| crystal | symmetry | case | functional | remark | result |
|---|---|---|---|---|---|
| HfSSe | P21/m, monoclinic | 2D sheet, 1 layer | LDA | - | EA 5.3 eV |
| HfFeGe (hafnium iron germanide) | P4/nmm, tetragonal | neutral hafnium interstitial, 24-atom cell | mBEEF | doubtful: the average over energy may be far from the value at the Fermi level itself, and can even change the other way | electronic density of states near the Fermi level (within about 0.4 eV) 0.496 states/eV per atom |
| Pt-Cu-Al compound Pt2Cu2Al | R-3m, rhombohedral | neutral copper on the aluminum site, 35-atom cell, from the pure elements | PET-OMat-S (machine-learned potential) | - | defect formation enthalpy ΔHf 0.0 eV |
| Pb3Ga3Ge2SbO14 | P321, trigonal | copper atom occupying a lead lattice site, 1 in 6 | TASK | - | total spin magnetic moment of the cell 0.993 μB; maximum local spin moment 0.666 μB |